Calculated properties

Crystal & Case & Theory & Remark & Result \\
\hline
amorphous 1:1:2 indium-gallium-zinc oxide & O atom (neighbours Ga at 1.85 Å (which has 4 O), Ga at 1.87 Å (4 O), Zn at 1.89 Å (4 O); 3.71 Å from the defect) at an O vacancy (charge 0; the missing O was bonded to 2 Ga and 1 Zn; nearest metals Zn at 1.5 Å, Ga at 1.8 Å, Ga at 2.1 Å, Zn at 3.1 Å and Zn at 3.3 Å), broadening width 1 eV, energies corrected to reproduce the experimental peak in ZnO & LAK with a full core hole on r2SCAN geometries & not checked against measurements; a learned potential made the glass; includes a lasting rearrangement of the glass & σ$_{peak}$ (O K-edge absorption, 1st of 3 peaks) 1.10 Mb; O K-edge absorption cross section at the 2nd of 3 peaks 1.20 Mb; O K-edge XANES peak cross-section (peak 3 of 3) 0.45 Mb \\
amorphous 2:1:3 indium-gallium-zinc oxide & O atom (neighbours Zn at 1.95 Å (which has 4 O), Zn at 2.02 Å (5 O), Zn at 2.11 Å (5 O), In at 2.19 Å (5 O)), quenched sample no. 2, free of defects, convolved with a 1 eV broadening function, energies calibrated on the observed peak of ZnO & r2SCAN with half a core hole & not checked against measurements; a learned potential made the glass & σ$_{peak}$ (O K-edge absorption, 1st of 3 peaks) 1.32 Mb; O K-edge absorption cross section at the 2nd of 3 peaks 0.68 Mb; O K-edge XANES peak cross-section (peak 3 of 3) 0.52 Mb \\
amorphous In-Ga-Zn oxide (In:Ga:Zn = 1:4:1) & O atom (neighbours Ga at 1.84 Å (which has 4 O), Ga at 1.96 Å (5 O), In at 2.11 Å (5 O)), defect-free, quenched sample 3, 1 eV broadening, energy scale calibrated to ZnO's measured peak & r2SCAN with half a core hole & not checked against measurements; a learned potential made the glass & σ$_{peak}$ (O K-edge absorption, 1st of 2 peaks) 0.83 Mb; O K-edge absorption cross section at the 2nd of 2 peaks 1.26 Mb \\
amorphous 2:1:1 indium-gallium-zinc oxide & O atom (neighbours Ga at 1.91 Å (which has 4 O), Zn at 1.96 Å (4 O), In at 2.24 Å (6 O), In at 2.33 Å (6 O); 2.3 Å from the defect) at an O vacancy (charge +2; the missing O was bonded to 1 In and 2 Ga; nearest metals In at 2.0 Å, Ga at 2.6 Å, Ga at 2.7 Å, Zn at 3.1 Å and Zn at 3.3 Å), broadening width 1 eV, energies corrected to reproduce the experimental peak in ZnO & r2SCAN with a full core hole & not checked against measurements; a learned potential made the glass & σ$_{peak}$ (O K-edge absorption, 1st of 4 peaks) 0.85 Mb; O K-edge absorption cross section at the 2nd of 4 peaks 0.74 Mb; O K-edge XANES peak cross-section (peak 3 of 4) 0.60 Mb; cross section at the 4th of 4 maxima in the O K-edge XANES 0.40 Mb \\
amorphous 5:1:3 indium-gallium-zinc oxide & O atom (neighbours Zn at 1.97 Å (which has 5 O), In at 2.12 Å (5 O), In at 2.14 Å (5 O), Zn at 2.27 Å (5 O)), quenched sample no. 6, free of defects, convolved with a 1 eV broadening function, energies calibrated on the observed peak of ZnO & LAK with a full core hole on r2SCAN geometries & not checked against measurements; a learned potential made the glass & σ$_{peak}$ (O K-edge absorption, 1st of 3 peaks) 0.84 Mb; O K-edge absorption cross section at the 2nd of 3 peaks 0.65 Mb; O K-edge XANES peak cross-section (peak 3 of 3) 0.77 Mb \\
InGaZnO$_4$ (amorphous, low density, 5.53 g/cm³) & O atom (neighbours Ga at 1.84 Å (which has 4 O), Zn at 1.92 Å (4 O), In at 2.07 Å (5 O)), quenched sample no. 8, free of defects, convolved with a 1 eV broadening function, energies calibrated on the observed peak of ZnO & r2SCAN with half a core hole & not checked against measurements; a learned potential made the glass & σ$_{peak}$ (O K-edge absorption, 1st of 2 peaks) 1.45 Mb; O K-edge absorption cross section at the 2nd of 2 peaks 1.12 Mb \\
In-Ga-O in the amorphous phase (In:Ga at. ratio 1:2) & O atom (neighbours Ga at 1.90 Å (which has 4 O), Ga at 2.02 Å (5 O), In at 2.04 Å (4 O); 3.97 Å from the defect) at an O vacancy (charge +2; the missing O was bonded to 3 Ga; nearest metals Ga at 2.1 Å, Ga at 2.4 Å, Ga at 2.5 Å, In at 3.2 Å and Ga at 3.3 Å), broadening width 1 eV, energies corrected to reproduce the experimental peak in ZnO & r2SCAN with a full core hole & not checked against measurements; a learned potential made the glass & σ$_{peak}$ (O K-edge absorption, 1st of 4 peaks) 1.16 Mb; O K-edge absorption cross section at the 2nd of 4 peaks 0.75 Mb; O K-edge XANES peak cross-section (peak 3 of 4) 0.56 Mb; cross section at the 4th of 4 maxima in the O K-edge XANES 0.42 Mb \\
Ga-Zn-O in the amorphous phase (Ga:Zn at. ratio 1:2) & O atom (neighbours Ga at 1.88 Å (which has 4 O), Zn at 1.98 Å (4 O), Zn at 2.00 Å (4 O), Zn at 2.04 Å (4 O)), quenched sample no. 6, free of defects, convolved with a 1 eV broadening function, energies calibrated on the observed peak of ZnO & LAK with a full core hole on r2SCAN geometries & not checked against measurements; a learned potential made the glass & σ$_{peak}$ (O K-edge absorption, 1st of 3 peaks) 1.27 Mb; O K-edge absorption cross section at the 2nd of 3 peaks 1.29 Mb; O K-edge XANES peak cross-section (peak 3 of 3) 0.38 Mb \\